* P4SSc5 (space group #139), P = 3 GPa: HISS density of states within about 0.2 eV of the Fermi energy 0.142 states/eV per atom
* AlInMg6 (space group #123): hybrid DFT (HSE06) density of states within about 0.2 eV of the Fermi energy 0.356 states/eV per atom
* Fe2Ir4Pt3 (space group C2/m), on the lattice of Fe2Ir4Ni3: HISS density of states within about 0.2 eV of the Fermi energy 0.446 states/eV per atom, spin polarisation near the Fermi level -1.90 %, maximum site-projected spin moment 3.453 μ_B
* In2ZnN (space group Cmcm), +1.5% uniaxial strain along [100]: N12 density of states within about 0.2 eV of the Fermi energy 0.219 states/eV per atom
* RuTi3 (space group #225), P = 10 GPa: AM05 density of states within about 0.2 eV of the Fermi energy 1.642 states/eV per atom, average band velocity magnitude at EF 3.335 10⁵ m/s, maximum site-projected spin moment 0.000 μ_B
* Au2In3Sb5 (space group #12): DFT (r2SCAN) density of states within about 0.2 eV of the Fermi energy 0.483 states/eV per atom
* Y3Zn2Ga (space group P-3m1), +0.8% biaxial strain in the (0001) plane: DFT (PBEsol) density of states within about 0.2 eV of the Fermi energy 0.917 states/eV per atom, energy relative to the unstrained structure 1.404 meV per atom, ⟨σ∥⟩ (tension positive) 1.247 GPa
* Mo8Zn (space group I4/mmm): DFT (r2SCAN) density of states within about 0.2 eV of the Fermi energy 0.753 states/eV per atom